## amorphous SiO2 surface with an OH density of 4.1 nm⁻², methoxo(methyl)bis(methylcyclopentadienyl)hafnium adsorbed on a full inhibitor layer of bis(dimethylamino)dimethylsilane (bound by SiMe2(NMe2)2 + H* → SiC4H12N* + C2H7N; 2.1 per nm²), less one molecule per cell,, 1.45 nm² cell, gas at 10 Pa
transition-state theory on ωB97M-V//r2SCAN+rVV10 results
remark: not checked against measurements; one patch of a glass that a learned potential made; the reference layer relaxed to a lower form; the slab has a lower form; with estimated vibrations
log10 θ_mol,eq (fractional, non-reactive) at 250 °C: -5.7

## bare Ru(0001), dicarbonyl(cyclopentadienyl)(ethyl)ruthenium adsorbed on a full inhibitor layer of acetylacetone (enol) (bound by Hacac → C5H7O2* + ½ H2; 2.5 per nm²), less one molecule per cell,, 1.57 nm² cell, gas at 10 Pa
transition-state theory on r2SCAN+rVV10 results
remark: not checked against measurements; it binds more strongly between the inhibitors; rates may be too high at low temperature; with estimated vibrations
log10 θ_mol,eq (fractional, non-reactive) at 250 °C: -6.0

## TiN(100) (clean surface), (2,4-dimethylpentadienyl)(ethylcyclopentadienyl)ruthenium adsorbed on a full inhibitor layer of butylphosphonic acid (bound by BuPO3H2 → PC4H10O3* + ½ H2; 5.6 per nm²), less one molecule per cell,, 1.78 nm² cell, gas at 10 Pa
transition-state theory on r2SCAN+rVV10 results
remark: not checked against measurements; with estimated vibrations
log10 θ_mol,eq (fractional, non-reactive) at 250 °C: -9.7

## amorphous Si3N4 film surface with NH2 and NH site densities of 4.3 and 4.3 nm⁻², respectively, MoO2Cl2 adsorbed on a full inhibitor layer of 1,2,4-triazole (bound by triazole + NH2* → C2H2N3* + NH3; 3.4 per nm²), 1.16 nm² cell, gas at 10 Pa
transition-state theory on r2SCAN+rVV10 results
remark: not checked against measurements; one patch of a glass that a learned potential made; the slab has a lower form; with estimated vibrations
log10 θ_mol,eq (fractional, non-reactive) at 400 °C: -4.1

## pristine W(110), HfI4 adsorbed on a full inhibitor layer of pyridine (bound by pyridine → C5H4N* + ½ H2; 4.7 per nm²), 1.48 nm² cell, gas at 10 Pa
transition-state theory on r2SCAN+rVV10 results
remark: not checked against measurements; with estimated vibrations
log10 θ_mol,eq (fractional, non-reactive) at 250 °C: -10.2

## amorphous Al2O3 surface with an OH density of 7.2 nm⁻², MoO2Cl2 adsorbed on a full inhibitor layer of pivalic acid (bound by tBuCOOH + OH* → C5H9O2* + H2O; 3.6 per nm²), 1.11 nm² cell, gas at 10 Pa
transition-state theory on HSE06-D3(BJ)//r2SCAN+rVV10 results
remark: not checked against measurements; one patch of a glass that a learned potential made; the slab has a lower form; with estimated vibrations
log10 θ_mol,eq (fractional, non-reactive) at 400 °C: -10.4

## bare Mo(110), tetrakis(dimethylamido)hafnium adsorbed on a full inhibitor layer of bis(dimethylamino)dimethylsilane (bound by SiMe2(NMe2)2 → SiC6H17N2* + ½ H2; 2.0 per nm²), 1.54 nm² cell, gas at 10 Pa
transition-state theory on r2SCAN+rVV10 results
remark: not checked against measurements; with estimated vibrations
log10 θ_mol,eq (fractional, non-reactive) at 250 °C: -9.6

## pristine Cu(111), tris(dimethylamino)silane adsorbed, 0.88 nm² cell, gas at 10 Pa
transition-state theory on rev-vdW-DF2//r2SCAN+rVV10 results
remark: this method missed its lab check on desorption
log10 θ_mol,eq (fractional, non-reactive) at 250 °C: -8.2